Computed values

Crystal & Symmetry & System & Functional & Remark & Substitution energy E_sub [eV] \\
\hline
In₅Ti₂ & No. 127 & Ta substitutional on Ti (TaTi), 1 in every 8 substituted & TM & doubtful: it includes the strain energy of another functional's geometry & 0.70 \\
As₂Hf₆V & No. 157 & Zr substitutional on Hf (Zr_Hf) (12-fold site), 1 in every 18 substituted & r2SCAN+SOC & doubtful: it includes the strain energy of another functional's geometry & -0.03 \\
PoSe₃ & No. 229 & Ag substitutional on Po (AgPo), 1 in every 16 substituted & DFT (PBEsol) & doubtful: the k-mesh, or the interpolation on it, may be too coarse & -0.79 \\
Hf3S4Se2 & - & Y substituting for Hf in a sheet, 1 in 12 & hybrid DFT (HSE06) & doubtful & 0.50 \\
Ba₂Ga₅InSr₃ & No. 187 & Pb substitutional on Ga (PbGa) (3-fold site), 1 in every 20 substituted & r2SCAN+SOC & - & -0.04 \\
HfMoN₂ & No. 149 & Bi substitutional on Mo (BiMo) (site 3 of 3), 1 in every 9 substituted & hybrid DFT (HSE06) & - & 5.47 \\
Ca₂InIrN & No. 123 & C substitutional on N (CN), 1 in every 6 substituted & DFT (r2SCAN) & - & 0.79 \\
diamond (C) & - & substitutional Cl (ClC), 1 in every 54 substituted & SCAN & doubtful: it includes the strain energy of another functional's geometry & 15.41 \\
CuGaN₂Ti₄ & No. 187 & Mn substitutional on Cu (MnCu), 1 in every 4 substituted & DFT (PBEsol) & - & 0.39 \\
Mg₂S₈ScTi₃ & No. 166 & N substitutional on S (NS) (next to 1 Mg and 3 Ti), 1 in every 16 substituted & DFT (r2SCAN) & - & 0.74 \\
scheelite LuO₄V & - & Ir substitutional on vanadium (Ir_V), 1 in every 4 substituted & hybrid DFT (HSE06) & doubtful: it includes the strain energy of another functional's geometry & 8.36 \\
modified-fluorite O₂Ru & - & P substitutional on O (PO), 1 in every 32 substituted & hybrid DFT (HSE06) & - & 2.16 \\
MgCd2SSe2 & Cm & Br substituting for Se (site 4 of 4), 1 in 12 & r2SCAN+D4 & doubtful: it includes the strain energy of another functional's geometry & 1.07 \\
Ba3Pt3Ga & P-1 & Sr substituting for Ba (next to 2 Ga and 6 Pt), 1 in 12 & BEEF-vdW & doubtful: it includes the strain energy of another functional's geometry & -0.02 \\
Co₃MoSi₅ & No. 119 & Ir substitutional on Co (IrCo) (next to 8 Si), 1 in every 12 substituted & hybrid DFT (HSE06) & - & -0.90 \\
orthorhombic antiperovskite OSiSr₃ & - & As substitutional on Si (AsSi), 1 in every 8 substituted & DFT-LDA & doubtful: it includes the strain energy of another functional's geometry & -1.43 \\
BaO₅RhSr₂ & No. 71 & In substitutional on Rh (InRh), 1 in every 4 substituted & DFT (PBEsol) & - & -0.65 \\
Al₂CaS₄ & No. 97 & K substitutional on Ca (KCa), 1 in every 4 substituted & optPBE-vdW & - & 2.90 \\
Cu2InGaSe4 & I-42m & Cd substituting for Ga, 1 in 4 & DFT (r2SCAN) & - & 0.47 \\
Pt7In & Fm-3m & Sn substituting for In, 1 in 4 & optPBE-vdW & doubtful & 0.08 \\
Al₂As₅GaIn₂ & No. 119 & Hg substitutional on Al (HgAl), 1 in every 6 substituted & PET-OMat-S+D3(BJ) (machine-learned potential) & - & 1.51 \\
α-N₄Si₃ & - & Re substitutional on Si (ReSi) (site 1 of 2), 1 in every 12 substituted & r2SCAN+D3(BJ)-ATM & doubtful: it includes the strain energy of another functional's geometry & 5.90 \\
InS₆Ti₃ & No. 148 & Ni substitutional on In (NiIn), 1 in every 4 substituted & r2SCAN+rVV10 & - & 0.26 \\
AlGe₂LaTi & No. 119 & Mo substitutional on Ti (MoTi), 1 in every 5 substituted & DFT (r2SCAN) & - & 1.28 \\